{"compound": "OH-terminated amorphous SiO2 (4.1 OH nm⁻²)", "system": "band of the symmetric Si-Cl stretch of Cl bonded to Si (mixed with the skeletal bend at SiH bonded to two Cl and O; one mode per cell) at the reacting site before the step O-SiHCl2* + H2O → O-SiHCl(OH)* + HCl (earlier: SiHCl3 binds at O-H and loses Cl as HCl), 1.5 nm² cell", "method": "rev-vdW-DF2", "remark": "such values missed their lab check in r2SCAN+rVV10; one small patch, and a learned potential made the glass; less sure, as it couples to atoms that were held", "harmonic vibrational wavenumber ν̃ [1/cm]": 483}
{"compound": "otherwise pristine 2×1-reconstructed silicon (001) surface", "system": "band of the bend of SiH bonded to Ge and two Si (the higher in wavenumber of 2 such; one mode per cell) at the reacting site before the step H* + Cl* → HCl(g) (at the two atoms of one dimer (Si-H and Ge-Cl)), 2.4 nm² cell", "method": "r2SCAN+rVV10", "harmonic vibrational wavenumber ν̃ [1/cm]": 623, "harmonic wavenumber ν̃ of the deuterated analogue (D instead of H) [1/cm]": 458}